DFT results

Formula & Space group & System & Theory & Result \\
\hline
Al$_2$RhRu & No. 123 & - & DFT-PBEsol & resistivity times mean free path, ρλ (in the basal plane) 10.66 10⁻¹⁶ Ω m²; resistivity times mean free path, ρλ (along c) 10.75 10⁻¹⁶ Ω m²; shear modulus (Hill average) 122.9 GPa; Young's modulus (Hill average) 310.3 GPa; elastic constant C11 382.1 GPa; elastic constant C12 131.2 GPa \\
γ-CuTi & - & at p = 2 GPa & DFT-PBE & resistivity times mean free path, ρλ (in the basal plane) 9.753 10⁻¹⁶ Ω m²; resistivity times mean free path, ρλ (along c) 14.00 10⁻¹⁶ Ω m² \\
B$_2$BaZn$_2$ & No. 139 & - & DFT-PBE & resistivity times mean free path, ρλ (in the basal plane) 10.90 10⁻¹⁶ Ω m²; resistivity times mean free path, ρλ (along c) 26.75 10⁻¹⁶ Ω m²; Poisson's ratio (Hill average) 0.281; longitudinal speed of sound in a polycrystal 4.355 km/s; transverse speed of sound in a polycrystal 2.405 km/s; elastic Debye temperature 308.1 K \\
CrN$_3$W$_2$ & No. 187 & using the W$_2$MoN$_3$ cell parameters & DFT-PBE & resistivity times mean free path, ρλ (in the basal plane) 14.56 10⁻¹⁶ Ω m²; resistivity times mean free path, ρλ (along c) 24.87 10⁻¹⁶ Ω m² \\